Calculated properties

Within SevenNet-0 (machine-learned potential), MgAuBiTe3 (space group P21/m) is found to have a shear modulus (Hill average) of 11.17 GPa, a Young's modulus (Hill average) of 29.28 GPa, a Poisson's ratio (Hill average) of 0.311, a longitudinal speed of sound in a polycrystal of 2.358 km/s, a transverse speed of sound in a polycrystal of 1.236 km/s and an elastic Debye temperature of 131.3 K.